PtErSb in P42/mmc, no. 131 was studied in r2SCAN+SOC (remark: doubtful: it includes the strain energy of another functional's geometry), where its energy relative to the F-43m order equals 407.9 meV/atom.
InZnScY in P4/nmm, no. 129 was studied in HSE06 (remark: doubtful: it includes the strain energy of another functional's geometry), where its energy relative to the F-43m order equals -9.704 meV/atom.
CdBaNaSb in P42/mmc, no. 131 was studied in PBEsol, where its energy relative to the F-43m order equals 92.55 meV/atom.
Within HSE06, KRbNaHoF6 in P42/mmc (remark: doubtful: it includes the strain energy of another functional's geometry) is found to have an energy relative to the F-43m order of 57.30 meV/atom.
Within HSE06, PbCuDy in P4/nmm, no. 129 (remark: doubtful: it includes the strain energy of another functional's geometry) is found to have an energy relative to the F-43m order of -156.3 meV/atom.
InAgIrMg in P42/mmc, no. 131 was studied in PBEsol (remark: doubtful), where its energy relative to the F-43m order equals 9.212 meV/atom.
Within LDA, Ru6TiScB in P4/nmm, no. 129 (remark: doubtful: it includes the strain energy of another functional's geometry) is found to have an energy relative to the F-43m order of -16.72 meV/atom.
PdScLiGe in P-43m, no. 215 was studied in LDA (remark: doubtful: it includes the strain energy of another functional's geometry), where its energy relative to the F-43m order equals 272.1 meV/atom.